First-principles data

vapor-phase H2O addition to VOCl3 producing V(OH)2Cl3 by CCSD(T)//ωB97X-D3(BJ) (remark: not checked against measurements) -> ΔrH(298 K) 88.0 kJ/mol
gas-phase reaction AlH(CH3)Cl → Al(CH3) + HCl by PBE0-D3(BJ) (remark: the same calculation in ωB97M-V missed its lab check) -> ΔrH(298 K) 273.0 kJ/mol, reaction entropy at 298 K and 1 bar 115 J/(mol K)